First-principles data

[r2SCAN+rVV10] cesium uranium selenide (Cs5USe5) in No. 12: effective mass of electrons along the crystallographic b axis = 1.5 mₑ
[r²SCAN] potassium sodium tungsten oxide (KNa3WO5) in No. 12: effective mass mn* for electrons 6° away from the a axis = 2.3 mₑ, electron m* at 6° relative to the a–b plane normal = 15 mₑ, effective mass of electrons along the crystallographic b axis = 24 mₑ
[r2SCAN+rVV10] C8H16MnN6O8 in No. 14: effective mass mn* for electrons 4° away from the a axis = 21 mₑ
[r2SCAN+rVV10] cesium rubidium beryllium antimonide (Cs2Rb2BeSb2) in No. 166: conduction-band effective mass parallel to the ab plane = 0.42 mₑ, c-axis electron effective mass = 0.29 mₑ
[r2SCAN+U] indium titanium fluoride (InTiF6) in No. 2: electron mass 10° off the [1−11] direction = 2.7 mₑ, electron mass 9° off the [11−1] direction = 2.9 mₑ, electron mass 6° off the [1−1−1] direction = 5.5 mₑ
[r2SCAN+rVV10] manganese molybdenum selenide (MnMoSe4) in No. 187: conduction-band effective mass parallel to the ab plane = 1.6 mₑ, c-axis electron effective mass = 2.2 mₑ
[r²SCAN] TlAgPbF6 in P42nm: conduction-band effective mass parallel to the ab plane = 3.4 mₑ, c-axis electron effective mass = 9.1 mₑ
[r²SCAN] potassium neptunium oxide (KNp3O9) in No. 6: effective mass of electrons along the crystallographic b axis = 1.0 mₑ, me* along [101] = 1.8 mₑ
[r²SCAN] Na5RhO4 in C2/m: effective mass of electrons along the crystallographic b axis = 14 mₑ, electron mass 19° off the c-axis = 26 mₑ
[r2SCAN+rVV10] LaBaS2F in No. 129: conduction-band effective mass parallel to the ab plane = 0.34 mₑ
[r²SCAN] Na4O2F6 in No. 2: effective mass mn* for electrons 2° away from the a axis = 1.4 mₑ, electron mass 13° off the c-axis = 26 mₑ
[r2SCAN+rVV10] KPuBr4 in C2/m: effective mass of electrons along the crystallographic b axis = 2.5 mₑ
[r2SCAN+rVV10] potassium lanthanum cerium selenide (K3LaCe2Se6) in No. 12: electron effective mass along [100] = 14 mₑ, effective mass of electrons along the crystallographic b axis = 14 mₑ, me* (⊥ ab) = 40 mₑ
[r²SCAN] BaSeO4 in No. 14: effective mass of electrons along the crystallographic b axis = 0.53 mₑ, electron m* at 6° relative to the a–b plane normal = 0.58 mₑ, effective mass mn* for electrons 6° away from the a axis = 0.64 mₑ
[r2SCAN+rVV10] Tl2CdCl4 in Pbam: c-axis electron effective mass = 0.29 mₑ, electron effective mass along [100] = 1.4 mₑ, effective mass of electrons along the crystallographic b axis = 2.2 mₑ
[r2SCAN+rVV10] rubidium lithium iridium chloride (RbLiIrCl6) in No. 149: conduction-band effective mass parallel to the ab plane = 12 mₑ, c-axis electron effective mass = 16 mₑ
[r2SCAN+U] LiAgCo2F8 in Cmmm: electron effective mass along [100] = 0.28 mₑ
[r²SCAN] potassium thallium neptunium fluoride (K2TlNpF8) in No. 119: conduction-band effective mass parallel to the ab plane = 44 mₑ, c-axis electron effective mass = 10 mₑ
[r²SCAN] Er4Na5Si4O16F in No. 82: conduction-band effective mass parallel to the ab plane = 0.49 mₑ, c-axis electron effective mass = 0.53 mₑ
[r²SCAN] magnesium zinc niobium oxide (Mg30ZnNbO32) in No. 123: conduction-band effective mass parallel to the ab plane = 0.39 mₑ, c-axis electron effective mass = 0.35 mₑ
[r²SCAN] Ba2Sc2O5 in Ima2: c-axis electron effective mass = 0.72 mₑ, effective mass of electrons along the crystallographic b axis = 0.89 mₑ, electron effective mass along [100] = 0.89 mₑ
[r²SCAN] AlBeY2BO7 in No. 4: effective mass of electrons along the crystallographic b axis = 0.92 mₑ, electron mass 21° off the [10−1] direction = 1.0 mₑ, electron mass 3° off the [101] direction = 1.1 mₑ
[r²SCAN] copper molybdenum oxide (Cu3Mo2O10) in No. 14: electron m* at 11° relative to the a–b plane normal = 1.6 mₑ, effective mass mn* for electrons 11° away from the a axis = 3.5 mₑ, effective mass of electrons along the crystallographic b axis = 8.7 mₑ
[r²SCAN] rubidium beryllium phosphide (RbBe4P3) in No. 123: conduction-band effective mass parallel to the ab plane = 0.32 mₑ, c-axis electron effective mass = 0.71 mₑ
[r²SCAN] lanthanum copper zinc arsenide (LaCuZnAs2) in No. 156: conduction-band effective mass parallel to the ab plane = 0.44 mₑ, c-axis electron effective mass = 0.26 mₑ
[r2SCAN+rVV10] C4H5CdN2O4P in P21/c: c-axis electron effective mass = 2.9 mₑ, effective mass of electrons along the crystallographic b axis = 8.1 mₑ, effective mass of electrons normal to the (100) plane = 28 mₑ
[r²SCAN] sodium lanthanum magnesium hydride (NaLaMgH6) in No. 143: conduction-band effective mass parallel to the ab plane = 1.4 mₑ, c-axis electron effective mass = 2.8 mₑ
[r2SCAN+rVV10] C14H28MnN2O12S2 in P-1: electron mass 3° off the [1−10] direction = 1.0 mₑ, electron mass 16° off the [110] direction = 7.0 mₑ, electron mass 6° off the c-axis = 22 mₑ
[r2SCAN+rVV10] cesium gadolinium telluride (CsGdTe2) in No. 194: conduction-band effective mass parallel to the ab plane = 0.53 mₑ, c-axis electron effective mass = 0.68 mₑ
[r2SCAN+rVV10] Cs2Na2ZrTe4 in C222: electron effective mass along [100] = 1.5 mₑ, effective mass of electrons along the crystallographic b axis = 2.8 mₑ, c-axis electron effective mass = 4.8 mₑ
[r²SCAN] rubidium iridium hydride (Rb2IrH7) in No. 15: electron mass 6° off the [10−1] direction = 0.80 mₑ, effective mass of electrons along the crystallographic b axis = 1.2 mₑ, electron mass 9° off the [101] direction = 1.3 mₑ
[r²SCAN] RbSb2C2O4F5 in No. 19: effective mass of electrons along the crystallographic b axis = 5.5 mₑ, electron effective mass along [100] = 10 mₑ